Computed values

- ordered Hg0.5Cd0.5Se (11-20) (P3m1), d_slab = 8.8 Å: RPBE ionization energy 5.59 eV
- antifluorite sodium selenide (110), d_slab = 14.5 Å: PET-OMat-S (machine-learned potential) surface energy 0.32 J/m2
- ordered Mg0.75Zn0.25O (R-3m), neutral missing zinc atom, 32-atom supercell: PBEsol0 calculated widest gap near the Fermi level 4.748 eV, calculated gap between filled and empty levels 0.000 eV, net spin moment of the cell 2 μB, largest spin moment on one atom 0.251 μB
- ordered Ge1.5Si1.5N4 (Pm), antimony on the germanium site (site 2 of 3), 1/6 substitution: PBE+D3 (remark: doubtful: the moment doesn't fit the electron count, so bands are partly filled on this k-mesh) net spin moment of the cell 0.503 μB, largest spin moment on one atom 0.134 μB
- SnZnSi2O6 (001) (C2/c), d_slab = 7.7 Å: r2SCAN meta-GGA electron affinity 3.20 eV
- Al2Cu (100) (C2/m), d_slab = 8.0 Å: DFT (PBEsol) mean distance to the nearest neighbour 2.542 Å, distance between the film's outermost nuclei 6.931 Å, shortest distance between two atoms 2.476 Å
- h-TiAl2 (100), d_slab = 3.9 Å: DFT (PBEsol) density of states within about 0.2 eV of the Fermi level 0.790 states/eV per atom
- LaLuRh6B4 (P6/mmm): r2SCAN meta-GGA density 10.15 g/cm³, mean distance to the nearest neighbour 2.350 Å, lattice constant a 5.400 Å, lattice constant c 6.311 Å, mean distance from La to its 20 nearest neighbours 3.142 Å, mean distance from Lu to its 20 nearest neighbours 3.113 Å
- Al5PAs4 (Imm2), (100) surface, 8.0 Å film: DFT-LDA (remark: doubtful: it includes the strain energy of another functional's geometry) surface energy 0.93 J/m2
- ordered In0.5Ga0.5S (R3m): PBE+D3(BJ) energy of formation -0.62 eV/atom
- ordered PtGe0.5Si0.5 (100) (Pmma), d_slab = 9.8 Å: LDA (VWN) density of states within about 0.2 eV of the Fermi level 0.194 states/eV per atom
- MoRuAl4 (Cmmm), Pb substituting for Al (next to 9 Al, 2 Mo and 3 Ru), 1 in 24: RPBE density of states within about 0.4 eV of the Fermi level 0.794 states/eV per atom
- PdNiSi2 (P2_1): DFT (PBE) density of states within about 0.2 eV of the Fermi level 0.299 states/eV per atom
- InGa2AlSb4 (R3m), neutral indium self-interstitial, 32-atom supercell: DFT (PBEsol) largest shift of a host atom 2.649 Å
- Mg6As2BiSb (Fmm2), germanium on the arsenic site, 1/10 substitution: PET-OMat-S+D3(BJ) (machine-learned potential) substitution energy 1.08 eV
- ordered InP0.8Sb0.2 (11-20) (R3m), d_slab = 8.5 Å: DFT (PBEsol) calculated band gap 1.08 eV
- ordered TiBr1.5Cl2.5 (P1): PET-MAD-S 1.6+D3(BJ) (machine-learned potential) energy of formation -1.76 eV/atom
- Ba2Bi2O2Se3 (C2/m): DFT (PBEsol) lowest optical phonon at the zone centre (negative if imaginary) 50.28 cm⁻¹
- ZnTe (F-43m), Li substituting for Zn, 1 in 16: DFT (PBE) lattice constant a 6.177 Å, mean distance from the doped site to its 4 nearest neighbours 2.689 Å, change in volume per atom -0.125 %
- Hg2ZnSeTe2 (I-4m2): SevenNet-0+D3(BJ) (machine-learned potential) volume 31.0 Å³/atom
- ordered In0.6Ga0.4Sb (R3m), cadmium on the indium site (site 3 of 3), dopant: Cd, 11.1%: DFT (PBE) (remark: doubtful) density of states within about 0.4 eV of the Fermi level 0.133 states/eV per atom
- CsKF2 (P4/mmm), (110) surface, 5.7 Å film: WC (remark: doubtful: it includes the strain energy of another functional's geometry) surface energy 0.10 J/m2
- alpha-LiGaO2 (R-3m): MACE-MPA-0 (machine-learned potential) shear modulus (Hill average) 79.72 GPa, Young's modulus (Hill average) 197.3 GPa, elastic constant C11 306.9 GPa, elastic constant C12 97.50 GPa, elastic constant C13 36.24 GPa, elastic constant C33 209.6 GPa
- body-centered cubic gold (110), d_slab = 4.6 Å: DFT-LDA work function 5.81 eV; vs measured: Au (Fm-3m): work function = 5.16 eV (single crystal, (110) face, recommended from several methods)
- ordered Mg0.5Zn0.5O (110) (P4/mmm), d_slab = 12.6 Å: DFT-LDA mean distance to the nearest neighbour 2.090 Å, distance between the film's outermost nuclei 10.61 Å, shortest distance between two atoms 2.074 Å
- CuPt-ordered In2AsSb (R3m): DFT (PBEsol) energy of formation -0.11 eV/atom
- HfTa2O6 (100) (I4/mmm), d_slab = 5.3 Å: MACE-MPA-0 (machine-learned potential) surface energy 1.06 J/m2
- hcp iridium (P6_3/mmc), neutral oxygen interstitial, 36-atom host supercell, chemical potentials taken from the elemental phases: DFT (PBE) defect formation energy 2.98 eV
- CsRbSe (P4/nmm): PW91 calculated smallest direct gap 1.996 eV
- Sc2InN3 (100) (C2/m), d_slab = 9.6 Å: DFT (PBE) ionization energy 4.10 eV
- diindium pentatelluride, two-dimensional crystal: HSE06@PBE calculated band gap 1.68 eV
- indium(III) nitride, neutral missing indium atom, 36-atom supercell: r2SCAN meta-GGA net spin moment of the cell 3.074 μB, largest spin moment on one atom 0.639 μB